Computed values

Within r2SCAN, the (001) surface of CrMn6SnN2 [P4/mmm] (remark: on the Mn2N side of (001), next to Mn) is found to have a ΔE‡_diss from H2(g) (r²SCAN) of 0.683 eV, a DFT-r2SCAN energy of side-by-side H2 dissociation products of -0.48 eV and a H2 dissociation TS energy (r2SCAN) of 0.68 eV.
Within r2SCAN, Ca2Pd2Sn [C2/c] is found to have a compression modulus of 66 GPa.
Li60O60PTa11 [C2/m] was studied in r2SCAN, where its net magnetic moment μ equals 0.00 μB/atom.
Within r2SCAN, Ba2NiIr [R3m] is found to have a calculated energy band gap of 0.00 eV.
C4Hf4Zr(110) [P-1] was studied in r2SCAN, where its γ_surf equals 2.57 J m⁻².
Within r2SCAN, BaNb2O6Ta2 [P4/mmm] is found to have a shear modulus G of 131 GPa and a Young's modulus of 328 GPa.
Within G0W0 with the Bethe-Salpeter equation (from r²SCAN), Rb2Ti4O9 (rubidium tetratitanate) [C2/m] is found to have a G0W0-BSE energy of the first direct exciton of 4.16 eV.
Within HSE06+D3, As2S3 (arsenic trisulfide) [P-1] is found to have a calculated energy band gap of 2.49 eV. Experimentally, As2S3 (phase not stated) has a band gap of 2.5 eV (single crystal, indirect, optical absorption).
B20 iron germanide(110) was studied in r2SCAN, where its electron work function equals 4.84 eV.
Within TASK, Ca2LaO6Ta [Pc] is found to have an excess of the minimum direct energy gap over E_g (DFT, TASK functional) of 0.16 eV.
AlCoGa4 [I4/mcm] was studied in r2SCAN, where its net magnetic moment μ equals 0.00 μB/atom.
Within r²SCAN+rVV10, K16GeSi7Se8S16 [Cm] is found to have a V/N of 28.0 Å³ per atom.
Within r2SCAN, the (001) surface of SrSn2O3 [Pnma] is found to have a γ_surf of 0.46 J m⁻².
Within r2SCAN, GeSY2 [R-3m] is found to have a V/N of 23.6 Å³ per atom.
Interstitial Co in Sr2Hf3O8 [C2/m] was studied in the study of a defect (r²SCAN, against HSE06's band edges), where its E_f(defect) at E_F = (E_V + E_C)/2 for the most favorable chemical potentials equals 1.62 eV and its energy to form the interstitial from its elemental reservoir at a mid-gap Fermi level equals 1.62 eV.
Within r²SCAN+rVV10, 6R-calcium digermanide(10-17) is found to have an electron work function of 3.89 eV.